First-principles data

Zr impurity in Al₃Sc (Pm-3m, #221) (Δμi ≤ 0 and vacancy E_f ≥ 0 as the only bounds on the rich limits, no limits from other compounds) was studied in RPBE on r2SCAN geometries (remark: the same calculation in r2SCAN missed its lab check; this route is in doubt), where its equilibrium activation energy of diffusion by Al vacancies, from its most stable site (Al-rich) equals 5.16 eV and its equilibrium activation energy of diffusion by Al vacancies, from its most stable site (Sc-rich) equals 2.25 eV.